W(CH₂)(CH₃)₅_ads on tungsten (110) was studied in rev-vdW-DF2 (remark: some starts fell apart, so it may be short-lived), where its minimum W-W bond length between adsorbate and surface equals 2.62 Å, its smallest bond length between C of the adsorbate and W of the surface equals 2.22 Å, its smallest bond length between H of the adsorbate and W of the surface equals 2.09 Å, its longest W-C bond length in the adsorbate equals 2.59 Å, its longest C-H bond length in the adsorbate equals 1.18 Å and its longest W-H bond length in the adsorbate equals 2.03 Å.